Formula	Symmetry	System	Theory	Remark	E_vac − E_VBM [eV]
rhombohedral cesium hexafluoroiodate(V)	R-3, no. 148	(11-20) surface plane, 16.2 Å thin film	r2SCAN+SOC	-	7.65
triclinic Pb7S2Se2Te3 (110) surface	P-1, no. 2	8.5 Å thin film	r2SCAN meta-GGA	-	4.92
orthorhombic RaMg2S3 (radium magnesium sulfide)	Immm, no. 71	(010) surface plane, 5.2 Å thin film	r2SCAN+D4	-	5.48
monoclinic titanium trichloride	C2/c, no. 15	two-dimensional structure, 1-layer-thick film	HSE06+D3(BJ)	doubtful: this k-mesh is coarse for a metal	6.98
HfSi2C3	Imm2	(100) surface, 9.6 Å film	r2SCAN meta-GGA	-	4.49
Rb5H3Cl2	C2/m	(100) surface, 6.2 Å film	r2SCAN+D3(BJ)-ATM+SOC	-	3.62
InGa5Te4S2	Cm	sheet, 3 layers	PBEsol+D3(BJ)	doubtful	5.11
RbTlZn2Sb2	P-3m1	(11-20) surface, 9.0 Å film	r2SCAN meta-GGA	-	3.96
BiSBr	P21/m	sheet, 2 layers	r2SCAN+D3(BJ)	-	6.71
orthorhombic ordered Mg0.5Cd0.5S (010) surface	Pmmn, no. 59	15.9 Å thin film	DFT (PBEsol)	-	5.29
monoclinic Pb4SnS3Se2 (010) surface	Cm, no. 8	8.4 Å thin film	vdW-DF-cx	-	4.53
trigonal Ac2S2Te (10-11) surface	P-3m1, no. 164	11.1 Å thin film	HSE06 hybrid DFT	-	3.17
tetragonal CuIn2AsSe2 (100) surface	I-4m2, no. 119	4.2 Å thin film	r2SCAN meta-GGA	-	4.89
double perovskite Ba2CaTeO6 (110) surface	-	11.8 Å thin film	MS0	-	5.45
orthorhombic CdGaNO (100) surface	Pca21, no. 29	11.6 Å thin film	DFT-LDA	-	5.73
triclinic NiV2F12 (nickel vanadium fluoride)	P-1, no. 2	two-dimensional structure, 2L	r2SCAN+rVV10	-	8.40